Simulation summary

compound	space group	case	functional	result
LiTa<sub>2</sub>S<sub>4</sub>	-	freestanding sheet	r²SCAN	electronic DOS in a window of about ±0.2 eV centered on the Fermi energy 0.332 states/eV per atom
orthorhombic Ba<sub>2</sub>TiPbO<sub>6</sub>	Amm2	-	SevenNet-l3i5 (machine-learned potential)	volume 15 A^3/atom
La2MnSiO6	P4/mmm	-	GGA-PBEsol	formation energy per atom -2.9 eV atom⁻¹
WS2	-	sheet, +1% biaxial strain in its plane	GGA-PBE	ionization potential 5.6 eV
spinel Lu<sub>2</sub>CdSe<sub>4</sub>	-	-	GGA-PBE	volume 28 A^3/atom
orthorhombic HfTi<sub>3</sub>O<sub>8</sub>	Immm	-	GLLB-SC	calculated VBM–CBM gap 4.0 eV
orthorhombic Ga<sub>2</sub>Al<sub>3</sub>P<sub>2</sub>As<sub>3</sub>	Imm2	-	revPBE+D3(BJ)	volume 21 A^3/atom
InOBr	Pmmn	+3% uniaxial strain along [010]	PBE+D3(BJ)	elastic strain energy 4.762 meV/atom; uniaxial stress σ (positive in tension) 2.369 GPa
tetragonal GeWO<sub>5</sub>	I4mm	-	MACE-MPA-0 (machine-learned potential)	volume 17 A^3/atom
FeNiF4	Cmmm	-	GGA-PBEsol	volume 11 A^3/atom
rhombohedral InGaS<sub>3</sub>	R32	+1.6% (0001) biaxial strain	GGA-PBE	CBM effective mass 0.07 m_e
SnGe	P63/mmc	-	vdW-DF-C09	electronic DOS in a window of about ±0.2 eV centered on the Fermi energy 0.541 states/eV per atom; Fermi velocity averaged over the Fermi surface 10.51 10⁵ m/s
monoclinic TiMoN<sub>2</sub>	C2/m	+1.6% (100) biaxial strain	PET-MAD-S 1.6 (machine-learned potential)	elastic strain energy 8.316 meV/atom; average in-plane stress (tensile positive) 8.428 GPa
trigonal ScAlN<sub>2</sub>	P3m1	-	GGA-PBE	a-axis lattice constant 3.340 angstrom; unit cell dimension c 5.210 angstrom; mass per unit volume 3.298 g/cm³; average nearest-neighbor distance 1.953 angstrom; shortest bond length from Sc to its first coordination sphere 2.035 angstrom; distance from Sc to its farthest first-shell neighbor 2.167 angstrom
PtNiTe2	R3m	-	r2SCAN+rVV10	electronic DOS in a window of about ±0.2 eV centered on the Fermi energy 0.495 states/eV per atom; Fermi velocity averaged over the Fermi surface 7.276 10⁵ m/s
Ga3AlP3As	Amm2	-2.4% uniaxial strain along [100]	GGA-PBE	elastic strain energy 5.132 meV/atom; uniaxial stress σ (positive in tension) -3.125 GPa